crystal; case; functional; remark; electron-impact ionization rate constant (Maxwellian EEDF, T_e = 2 eV) [m³/s]; electron-impact ionization rate constant (Maxwellian EEDF, T_e = 3 eV) [m³/s]; electron-impact ionization rate constant (Maxwellian EEDF, T_e = 5 eV) [m³/s]; electron-impact ionization rate constant (Maxwellian EEDF, T_e = 10 eV) [m³/s]
gaseous GeH2Cl; name: chlorogermyl radical; binary-encounter-Bethe (BEB) theory on Hartree-Fock orbitals with an ωB97M-V threshold; not checked against measurements; 2.6e-16; 1.9e-15; 1.2e-14; 5.8e-14
gaseous SiCl(NH2); name: amidochlorosilicon; binary-encounter-Bethe (BEB) theory on Hartree-Fock orbitals with an ωB97M-V threshold; not checked against measurements; 3e-16; 2.3e-15; 1.4e-14; 6.8e-14
gaseous Co(CO)(NO)(N2); name: carbonyl(dinitrogen)(nitrosyl)cobalt; binary-encounter-Bethe (BEB) theory on Hartree-Fock orbitals with an ωB97M-V threshold; "not checked against measurements; its ionization threshold is unsure; Hartree-Fock's electronic state may differ from DFT's; spin-contaminated"; 3.1e-16; 1.8e-15; 1e-14; 5.6e-14
gaseous AlBr3(py); name: tribromo(pyridine)aluminium; binary-encounter-Bethe (BEB) theory on Hartree-Fock orbitals with an ωB97M-V threshold; not checked against measurements; 7.5e-16; 6.2e-15; 3.9e-14; 1.9e-13
gaseous SiEt3; name: triethylsilicon; binary-encounter-Bethe (BEB) theory on Hartree-Fock orbitals with an ωB97M-V threshold; not checked against measurements; 9e-16; 5.2e-15; 2.9e-14; 1.4e-13
gaseous GaF3(SMe2); name: (dimethyl sulfide)trifluorogallium; binary-encounter-Bethe (BEB) theory on Hartree-Fock orbitals with an ωB97M-V threshold; not checked against measurements; 8.8e-17; 1e-15; 9.3e-15; 6.5e-14
gaseous TiF4(CO); name: carbonyltetrafluorotitanium; binary-encounter-Bethe (BEB) theory on Hartree-Fock orbitals with an ωB97M-V threshold; "not checked against measurements; its ionization threshold is unsure; Hartree-Fock's electronic state may differ from DFT's"; 1.1e-17; 2.3e-16; 3.2e-15; 3.1e-14
gaseous RuMe(CO); name: carbonyl(methyl)ruthenium; binary-encounter-Bethe (BEB) theory on Hartree-Fock orbitals with an ωB97M-V threshold; "not checked against measurements; Hartree-Fock's electronic state may differ from DFT's"; 5.7e-16; 3.6e-15; 2e-14; 9e-14
gaseous RhF4; name: rhodium tetrafluoride; binary-encounter-Bethe (BEB) theory on Hartree-Fock orbitals with an ωB97M-V threshold; "not checked against measurements; Hartree-Fock's electronic state may differ from DFT's"; 9.1e-18; 1.8e-16; 2.5e-15; 2.4e-14
gaseous SiF2(SMe); name: difluoro(methanethiolato)silicon; binary-encounter-Bethe (BEB) theory on Hartree-Fock orbitals with an ωB97M-V threshold; not checked against measurements; 2.9e-16; 2.1e-15; 1.3e-14; 6.7e-14
gaseous Ga(iPr); name: isopropylgallium; binary-encounter-Bethe (BEB) theory on Hartree-Fock orbitals with an ωB97M-V threshold; not checked against measurements; 8.9e-16; 4.6e-15; 2.2e-14; 9.4e-14
gaseous Ni(NH2); name: amidonickel; binary-encounter-Bethe (BEB) theory on Hartree-Fock orbitals with an ωB97M-V threshold; "not checked against measurements; Hartree-Fock's electronic state may differ from DFT's"; 5.4e-16; 2.8e-15; 1.3e-14; 4.9e-14
gaseous AlCl2Br; name: bromodichloroaluminium; binary-encounter-Bethe (BEB) theory on Hartree-Fock orbitals with an ωB97M-V threshold; not checked against measurements; 1.9e-16; 2e-15; 1.5e-14; 8.5e-14
gaseous IrO4; name: iridium tetroxide; binary-encounter-Bethe (BEB) theory on Hartree-Fock orbitals with an ωB97M-V threshold; "not checked against measurements; its ionization threshold is unsure; Hartree-Fock's electronic state may differ from DFT's"; 5.8e-17; 6.5e-16; 5.8e-15; 4e-14
gaseous PMe2(NCO); name: (isocyanato)dimethylphosphine; binary-encounter-Bethe (BEB) theory on Hartree-Fock orbitals with an ωB97M-V threshold; not checked against measurements; 3.3e-16; 2.4e-15; 1.5e-14; 8.2e-14
gaseous V(NMe2)4; name: tetrakis(dimethylamido)vanadium; binary-encounter-Bethe (BEB) theory on Hartree-Fock orbitals with an ωB97M-V threshold; "not checked against measurements; Hartree-Fock's electronic state may differ from DFT's"; 1.4e-15; 8.2e-15; 4.6e-14; 2.3e-13